Simulation summary

compound	space group	case	theory	remark	result
gaseous HfI(NMe2)	-	name: (dimethylamido)iodohafnium	binary-encounter-Bethe (BEB) theory on Hartree-Fock orbitals with an ωB97M-V threshold	not checked against measurements; Hartree-Fock's electronic state may differ from DFT's	total electron-impact ionization cross section at 8 eV 0.352 Å²; total electron-impact ionization cross section at 10 eV 1.13 Å²; total electron-impact ionization cross section at 12 eV 2.82 Å²; total electron-impact ionization cross section at 15 eV 5.46 Å²; total electron-impact ionization cross section at 20 eV 9.42 Å²; total electron-impact ionization cross section at 30 eV 14.3 Å²
HfSiO4	I41/amd	Ge on Hf's site, charge -1, spin 1/2, about C2v symmetry, nucleus: O with 1 Si at 1.62 Å, 1 Ge at 2.17 Å and 1 Hf at 2.18 Å, 2.17 Å from the atom with the most spin, mean of 2 alike	HSE06	this charge is never the stable one	isotropic ¹⁷O hyperfine coupling a -94.5 MHz; axial ¹⁷O hyperfine coupling b (A∥ = a + 2b) -12.4 MHz; quadrupole coupling eQVzz/h of ¹⁷O 3.54 MHz; field-gradient asymmetry η 0.85; net spin on the atom (in its Voronoi cell) 0.081 electrons; net s spin on the atom (in its PAW sphere) 0.011 electrons
gas-phase dissociation In(allyl)2⁺ → In(allyl) + allyl⁺	-	-	ωB97M-V//ωB97X-D3(BJ)	not checked against measurements; a structure keeps a stray imaginary mode	dissociation energy at 0 K 2.34 eV
gas-phase reaction SiH3(NSi2H6) + HF → SiH2F(NSi2H6) + H2	-	NSi2H6: disilylamido	transition-state theory on PBE0-D3(BJ)	not checked against measurements; the barrier from the reactants' complex may be much higher	log10 of the rate per molecule in s⁻¹ under 100 Pa of the co-reactant (200 °C) -8.4; log10 of the rate per molecule in s⁻¹ under 100 Pa of the co-reactant (300 °C) -6.4; log10 of the rate per molecule in s⁻¹ under 100 Pa of the co-reactant (400 °C) -5.0
polar Pca2₁ phase of HfO2 with 3.12 cat.% Ca and compensating vacancies on 1.56% of O sites	-	(001) film at 0% biaxial strain, one quasi-random Hf31CaO63 cell	r²SCAN+rVV10	not checked against measurements	mean static permittivity (at fixed strain) 20.8; static permittivity normal to the film (at fixed strain) 21.7; mean optical permittivity 4.67; static permittivity along the long axis a (at fixed strain) 18.7; static permittivity along b (at fixed strain) 22.1; static permittivity along the polar axis c (at fixed strain) 21.7
gas-phase reaction InCl2 → InCl + Cl	-	-	ωB97M(2)//PBE0-D3(BJ)	not checked against measurements	bond dissociation enthalpy at 298 K 179.6 kJ/mol
solution-phase exchange [Ge(OH)5]⁻ + H4SiO4 ⇄ [Ge(H3SiO4)(OH)4]⁻ + H2O (solvent: water)	-	ligand, in any protonation state: silicate	ωB97M-V/SMD//B3LYP-D4 with 12 explicit outer waters	not checked against measurements, and ωB97M-V/SMD's mean absolute error on binding constants is 1.8 log units	log10 of the equilibrium constant at 25 °C 1.6; standard Gibbs energy of reaction at 25 °C -9.4 kJ/mol
TiN (titanium mononitride)	No. 225	(311) surface plane, 15.3 Å slab, with a stepped cut in a cell of 5.18 × 5.98 Å at 107°, for the N atom 1.17 Å below the outermost atom	r2SCAN	r2SCAN probably overstates the clean faces' magnetism	Bader charge -1.69 e; shortest N-Ti distance 2.016 Å
adlayer of atomic Si on Mo/Si-terminated tetragonal MoSi2(110)	-	1.25 nm² cell	rev-vdW-DF2	not checked against measurements	mean formation energy per adsorbate (0.8 per nm², against SiH4(g) and H2(g)) -0.54 eV; mean formation energy per adsorbate (2.4 per nm², against SiH4(g) and H2(g)) -0.54 eV; mean formation energy per adsorbate (11.2 per nm², against SiH4(g) and H2(g)) -0.44 eV; mean formation energy per adsorbate (13.6 per nm², against SiH4(g) and H2(g)) -0.42 eV
hydroxylated monoclinic ZrO2(-111), with 4.5 bridging OH per nm²	-	reaction O-H* + Hf(NMe2)4 → O-Hf(NMe2)3* + HNMe2 (Hf(NMe2)4 = tetrakis(dimethylamido)hafnium) at a full inhibitor layer of butylphosphonic acid (bound by BuPO3H2 + OH* → PC4H10O3* + H2O; 4.5 per nm²), 1.33 nm² cell, gas at 10 Pa	transition-state theory on r²SCAN+rVV10	not checked against measurements; from a constrained structure, not a true saddle; the final products' energy is unknown; the reference layer relaxed to a lower form; with estimated vibrations	log10 of the net rate per site in s⁻¹, ignoring competing reactions (150 °C) -130.2; log10 of the net rate per site in s⁻¹, ignoring competing reactions (250 °C) -106.9; log10 of the net rate per site in s⁻¹, ignoring competing reactions (350 °C) -91.1
aluminum-doped ZrO2, antipolar orthorhombic phase (Pbca), 6.25% of cation sites doped, 1.56% of oxygen sites vacant as compensation	-	clamped to the polar phase's (001) plane at -2% biaxial strain, in its own lowest orientation, one quasi-random Zr30Al2O63 cell	r²SCAN+rVV10	-	volume per cation site 33.35 Å³; mean in-plane stress (positive if tensile) 0.3 GPa
amorphous phase of InGaZnO4 (3 K/ps quench)	-	O atom (bonded to 1 Ga and 3 Zn; 2.79 Å from the defect) at an O vacancy holding one H (charge +1; as H on metal; the missing O was bonded to 2 Ga and 1 Zn; nearest metals Ga at 1.8 Å, Ga at 2.0 Å, Zn at 2.7 Å, Zn at 2.9 Å and Zn at 3.2 Å)	r2SCAN	not checked against measurements; a learned potential made the glass; without the cell's charged background, about 0.2 eV higher per unit of positive charge; with the core hole its sign may differ	initial-state O 1s binding-energy shift (relative to its element's mean in the defect-free film) -0.02 eV; initial-state O 1s binding-energy shift (relative to the same atom without the defect) -0.33 eV
reaction Ru(Me-amd)* + O* → Ru(CH3NC(CH2)NCH3)* + OH* on Ru(10-11)	-	Me-amd: N,N'-dimethylacetamidinate	harmonic transition-state theory on r²SCAN+rVV10//rev-vdW-DF2	the same calculation in rev-vdW-DF2 missed its lab check on barriers; the barrier may be too low, as DFT didn't follow the whole path	log10 of the forward rate constant in s⁻¹ (200 °C, per site at unit coverages) 2.5; log10 of the forward rate constant in s⁻¹ (300 °C, per site at unit coverages) 4.3; log10 of the forward rate constant in s⁻¹ (400 °C, per site at unit coverages) 5.6; log10 of the backward rate constant in s⁻¹ (300 °C, per site at unit coverages) 5.8
a-InGaZnO (In:Ga:Zn = 10:1:1)	-	O atom (neighbours Ga at 1.83 Å (which has 4 O), In at 2.11 Å (5 O), In at 2.14 Å (6 O)), defect-free, quenched sample 4, 1 eV broadening, energy scale calibrated to ZnO's measured peak	LAK with a full core hole on r²SCAN geometries	not checked against measurements; a learned potential made the glass	peak cross-section of the O K-edge absorption (1st of 3 peaks) 1.04 Mb; peak cross-section of the O K-edge absorption (2nd of 3 peaks) 0.70 Mb; peak cross-section of the O K-edge absorption (3rd of 3 peaks) 0.67 Mb
TiO2 (amorphous)	-	one H2 molecule, at one cell's bottleneck, in a ring of 5 Ti and 5 O atoms, centred 1.11 Å from the nearest atom of the undisturbed glass, closest contact H to O 1.98 Å	rev-vdW-DF2 on r²SCAN+rVV10 geometries	not checked against measurements; a learned potential made the glass; for the intact gas, which may also react with the glass	barrier to permeation (highest point of the easiest path through the glass, relative to the free gas) 1.49 eV; barrier to diffusion (highest point of the easiest path through the glass, relative to the lowest site) 1.25 eV
Si-rich hydrogenated amorphous silicon nitride (a-SiN:H, 13 at.% H, Si52N56H16 supercell)	-	reaction Si-N + HF → Si-F + H-N of one molecule with one Si-N bond, at one 1.75 Å bond picked for a low transition state, with the attacked Si bonded to 3 N and 1 Si, and the leaving N to 3 Si at angles of 113° and 116° to the bond	rev-vdW-DF2 on r²SCAN+rVV10 geometries	barely checked against measurements; the glass is a bond-switching model; probably about 0.2 eV too low, to judge by coupled cluster on molecules; the attacked bond doesn't fully break	transition-state energy (relative to the free gas and the empty glass) -0.33 eV; activation barrier (from the molecule's lowest state beside the bond) 0.41 eV
SiH2Cl2* → SiHCl2* + H* on Co-precovered Co/Si-terminated CoSi(100) (20.5 Co/nm²)	-	1.17 nm² cell	harmonic transition-state theory on optB88-vdW//rev-vdW-DF2	the same calculation in rev-vdW-DF2 missed its lab check on clean surfaces' barriers; an adsorbed state may be short-lived; the saddle is mainly another motion than the bond's breaking; further bonds break past the saddle	log10 of the backward rate constant in s⁻¹ (300 °C, per site at unit coverages) -5.2
Ti in place of one Si atom 1.4 Å below the Si-terminated NiSi2(111) surface	-	-	rev-vdW-DF2	this method missed its lab check on pure metals	substitution energy (Ti taken from solid Ti, Si returned to solid Si) -0.19 eV; segregation energy (from the like site 4.6 Å deep, negative if this site is favored) 0.38 eV
otherwise H-covered Si(001) with a (2×1) reconstruction	-	reaction Si2H5* → SiH* + SiH4(g) (elimination from an adsorbed fragment; the group's SiH3 leaves with one of its own H atoms) at the two atoms of one dimer (Si-Si2H5 and Si-H), 2.36 nm² cell	rev-vdW-DF2//r²SCAN+rVV10	not checked against measurements	reaction energy (to the separated products) 1.88 eV; reaction energy (to the adsorbed products, before desorption) 1.65 eV; desorption energy of the gaseous product 0.23 eV
removal of one neutral fluorine atom from WF4Cl⁺ in vacuum to leave WF3Cl⁺	-	-	ωB97M-V//ωB97X-D3(BJ)	not checked against measurements	dissociation energy at 0 K 4.41 eV
Si0.5Ge0.5(100)(2×1) with one H per dimer atom	-	etch step (*Ge)2(*SiH)GeH + H(g) → (*Ge)2GeH2 + *SiH• (H• breaking the Ge-Si dimer bond, from the Ge side), 1.22 nm² cell	r²SCAN+rVV10	one random arrangement of the alloy	zero-point correction to the reaction energy (from the separated reactants to the product) 0.17 eV
HfZrO4 (hafnium zirconate)	No. 2	sodium substituting for hafnium (Na_{Hf}), an ordered alloy	r²SCAN with HSE06 band edges + a polaron self-interaction correction	a charge may not be stable	zero phonon line (electron capture at charge -2) 3.85 eV; relaxation energy (electron capture at charge -2) 1.41 eV; mean phonon energy (electron capture at charge -2) 59 meV; lower bound on the Huang Rhys factor (electron capture at charge -2) 24.1; classical barrier to nonradiative capture (electron capture at charge -2) 1.05 eV; emission width at 300 K (electron capture at charge -2) 0.75 eV
WCl6 + CH3OH → W(CH3O)Cl5 + HCl (gas-phase protonolysis)	-	-	transition-state theory with Eckart tunneling on PBE0-D3(BJ)//ωB97X-D3(BJ) (ωB97X-V for some structures)	the same calculation in ωB97M-V missed its lab check on rates; part of the path wasn't followed, so the barrier may be higher	log10 of the rate constant in cm³ molecule⁻¹ s⁻¹ (100 °C, high-pressure limit) -23.3; log10 of the rate constant in cm³ molecule⁻¹ s⁻¹ (200 °C, high-pressure limit) -21.2; log10 of the rate constant in cm³ molecule⁻¹ s⁻¹ (300 °C, high-pressure limit) -19.9; log10 of the rate constant in cm³ molecule⁻¹ s⁻¹ (400 °C, high-pressure limit) -18.9
non-crystalline HfO2 with 6.7 surface OH groups per square nanometer	-	reaction O-H* + HfCp2Me2 → O-Hf(C5H5)Me2* + CpH (HfCp2Me2 = bis(cyclopentadienyl)dimethylhafnium) at a full inhibitor layer of aniline (bound by aniline + OH* → C6H6N* + H2O; 4.2 per nm²), 1.19 nm² cell	HSE06-D3(BJ)//r²SCAN+rVV10	not checked against measurements; from a constrained structure, not a true saddle; one patch of a glass that a learned potential made	transition-state energy (relative to the separated reactants) 5.51 eV; activation barrier (from the adsorbed state) 6.22 eV; shift of the transition-state energy by the inhibitor (inhibited less uninhibited surface, each at its best site) 5.64 eV
a-InGaZnO (In:Ga:Zn = 1:3:6)	-	Zn atom (neighbours O at 1.93, 1.98, 2.07 and 2.09 Å; H at 1.83 Å; nearest metal Ga at 2.84 Å; 1.83 Å from the defect) at interstitial H (charge 0; as H on metal; nearest metals Zn at 1.8 Å, Zn at 1.8 Å, Ga at 2.9 Å, Ga at 2.9 Å and Zn at 3.2 Å)	r2SCAN	a learned potential made the glass; the structure isn't a minimum in HSE06; this form is never the stable one in HSE06	net s spin on the atom (in its PAW sphere) -0.010 electrons; net p spin on the atom (in its PAW sphere) -0.001 electrons; net d spin on the atom (in its PAW sphere) 0.046 electrons
Au (gold)	No. 225	v_{Au} migration, path: a nearest-neighbour hop	PBEsol	this method missed its lab check	lowest principal value of the saddle's elastic dipole less the ground state's orientation average (positive if it expands the crystal) 0.8 eV; middle principal value of the saddle's elastic dipole less the ground state's orientation average (positive if it expands the crystal) 1.8 eV; highest principal value of the saddle's elastic dipole less the ground state's orientation average (positive if it expands the crystal) 6.4 eV
tetragonal polymorph of HfO2 (P42/nmc) with titanium replacing 12.5% of the host cations	-	clamped to the polar phase's (111) plane at 0% biaxial strain, in its own lowest orientation, one quasi-random Hf28Ti4O64 cell	r2SCAN	not checked against measurements; the tetragonal cell is distorted, and is tetragonal only on average	shortest edge of the pseudocubic cell 5.039 Å; middle edge of the pseudocubic cell 5.072 Å; longest edge of the pseudocubic cell 5.237 Å
a-In2O3	-	O atom (of a hydroxyl; neighbours In at 2.27 Å (which has 6 O), In at 2.33 Å (6 O); H at 0.978 Å; 0.98 Å from the defect) at interstitial H (charge +1; as a hydroxyl; nearest metals In at 2.6 Å, In at 2.8 Å, In at 2.9 Å, In at 3.2 Å and In at 3.3 Å)	HSE06 on r²SCAN geometries	such values missed their lab check; a learned potential made the glass	quadrupole coupling C_Q of ¹⁷O -5.79 MHz; field-gradient asymmetry η 0.50
alpha-aluminium oxide	-	lithium substituting for aluminum (Li_{Al}), charge -2, atom: O with 3 Al at 1.79 to 1.87 Å and 1 Li at 1.92 Å, 1.9 Å from the defect	HSE06 ΔSCF on r²SCAN geometries	such values missed their lab check	core-level O 1s binding-energy shift (relative to the perfect crystal) -1.66 eV
BF(ads) on Rh(211)	-	-	rev-vdW-DF2	-	shortest bond from adsorbate B to surface Rh 2.19 Å; B-F bond length within the adsorbate 1.34 Å
decomposition of surface-bound SiClI2 to SiI2* and Cl* on Ru/Si-terminated CsCl-type RuSi (110)	-	-	RPBE//rev-vdW-DF2	the saddle is mainly another motion than the bond's breaking; the top lies below the separated reactants or products	activation barrier from the adsorbed reactant 1.05 eV
HF attack on Si(OH)F2-OH in water with cleavage of the Si-O bond	-	3 further explicit waters, etchant at 1 mol/L, associative path	ωB97M-V/SMD//B3LYP-D4	this method missed its lab check; the vibrations don't confirm a saddle	Gibbs energy of the third transition state relative to the separated reactants (Si-O breaks, 25 °C) 22.3 kJ/mol